{"compound": "lone Sn in HfO2 at Δμ(O) = −3 eV", "method": "Our DFT code (r²SCAN, Freysoldt)", "depth of the first electron [eV]": 0.402, "optical depth of the first electron [eV]": 1.54, "binding energy [eV]": 0.000}
{"compound": "ZrO₂ at Δμ(O) = −4.15 eV with an atom missing from a fourfold-coordinated site adjacent to lanthanum", "method": "VASP (PBEsol, Makov-Payne)", "depth of the first electron [eV]": 1.14, "relaxation energy of the first electron [eV]": 0.883}